GGA-PBE run on intermetallic LiOs [#129], (001) face finished: surface energy γ = 0.33 J m⁻²